Simulation summary

Q: What does rev-vdW-DF2 give for the reaction Al(CH3CH(CH2)CH3)2* → Al(CH3CH(CH2)CH3)* + CH3CH(CH2)CH3* on Al/Cu-terminated θ-CuAl2(101) (remark: this method missed its lab check)?
A: The activation barrier from the adsorbed reactant is 0.51 eV.

Task: estimate the r2SCAN ΔSCF on r2SCAN+rVV10 geometries result for a Br atom (bonded to Ti; one of 2 alike) of intact adsorbed TiBr4 on CoSi2(111) (bare, Si-Co-Si termination) (at a coverage of 0.91/nm²) (remark: not checked against measurements; partly dissociated, with a bond stretched by over 18%; at best metastable, as a reacted form is lower).
Answer: core-level Br 3d5/2 binding-energy shift (relative to Br bonded to Ti in gaseous TiBr4, after adding the adsorbate-free surface's work function) -2.20 eV, initial-state part of the Br 3d5/2 shift (relative to Br bonded to Ti in gaseous TiBr4, after adding the adsorbate-free surface's work function) -0.15 eV and final-state (screening) part of the Br 3d5/2 shift (relative to Br bonded to Ti in gaseous TiBr4, after adding the adsorbate-free surface's work function) -2.05 eV

Task: estimate the r2SCAN result for P on the Se site neighboring the W vacancy in 2H-tungsten diselenide (2H polytype, at the measured lattice, charge -2, C1 but nearly Cs symmetry, local vibrational mode: the highest of 2) (remark: the ground state's spin is unsure; may depend on the cell's size and k-points).
Answer: share of the mode's kinetic energy (on the defect's P) 0.82, share of the mode's kinetic energy (on a Se 2.31 Å from the defect's P) 0.10, share of the mode's kinetic energy (on a W 2.43 Å from the defect's P) 0.04, share of the mode's kinetic energy (on a W 2.44 Å from the defect's P) 0.04 and angle of the motion from the c axis (for the defect's P) 32 degrees

Q: What does HSE06 ΔSCF on r2SCAN+rVV10 geometries give for a surface Hf atom (bonded to 6 O, and to O of the adsorbate; 1.9 Å below the adsorbate-free surface's top heavy atom) beside the adsorbed product of the step O-W(NtBu)2(NMe2)* + H2O → O-W(NtBu)2(OH)* + HNMe2 (earlier: W(NtBu)2(NMe2)2 binds at O-H and loses NMe2 as HNMe2) on hydroxylated m-HfO2(-111) with terminal and bridging OH coverages of 2.3 and 2.3 nm⁻² (at a coverage of 0.76/nm²) (remark: its lab check passed, but had no case like this; the product may have lower forms; less sure for a transition metal in a compound)?
A: The core-level Hf 4f7/2 binding-energy shift (relative to the substrate's own line) is -0.04 eV.

Task: estimate the HSE06 on r2SCAN geometries result for a Zn atom (bonded to 4 O; 2.62 Å from the defect) at interstitial H (charge +1; as a hydroxyl; nearest metals In at 2.6 Å, Zn at 2.6 Å, In at 2.7 Å, In at 2.7 Å and In at 3.0 Å) in amorphous In-Zn oxide (In:Zn = 2:1) (remark: such values missed their lab check; a learned potential made the glass; includes a lasting rearrangement of the glass).
Answer: quadrupole coupling C_Q of ⁶⁷Zn 40.6 MHz

Q: What does HSE06 give for interstitial H near the interface of Si3N4 on Si(111) (0.1 Å into the amorphous Si3N4 from interface 2, bonded to 1 N at charge +1, bonded to 1 Si at charge -1) (remark: one site in one model; this method missed its lab check; includes rebonding)?
A: The vertical level above valence band of Si (charge 0 to +1) is 0.07 eV, the relaxation energy after the vertical transition (charge 0 to +1) is 0.55 eV and the mass-weighted displacement ΔQ between the charge states (+1/0) is 6.7 amu^½ Å.

Task: estimate the r2SCAN+rVV10 result for a SnSSe (S-Sn-Se from the bottom) on ZrSe2 bilayer in AbC AbC stacking (stacking listed bottom to top, anions in uppercase, layers strained to a common in-plane lattice constant) (remark: not checked against measurements).
Answer: valence band maximum relative to the vacuum above (at Γ) -5.700 eV, share of the valence band maximum on layer 1 from the bottom 100 %, share of the valence band maximum on layer 2 from the bottom 0.00 %, conduction band minimum relative to the vacuum above (at M) -5.161 eV, share of the conduction band minimum on layer 1 from the bottom 31 % and share of the conduction band minimum on layer 2 from the bottom 69 %

Task: estimate the r2SCAN result for an H atom (neighbours Ga at 1.61 Å (which has 3 O), Ga at 1.91 Å (4 O); nearest O at 2.31 and 2.47 Å) at an O vacancy with one H 4.1 Å away (charge 0; as H on metal; the missing O was bonded to 1 In and 2 Ga; the metals nearest to the vacant site are In at 1.7 Å, Ga at 2.3 Å, Zn at 2.3 Å, Zn at 3.8 Å and Ga at 3.8 Å) in reduced-density amorphous InGaZnO4 (ρ = 4.75 g cm⁻³) (remark: not checked against measurements; a learned potential made the glass; this form is never the stable one in HSE06).
Answer: isotropic ¹H hyperfine coupling 13.8 MHz, principal ¹H hyperfine value (smallest in size) 12.4 MHz, principal ¹H hyperfine value (middle in size) 13.4 MHz and principal ¹H hyperfine value (largest in size) 15.8 MHz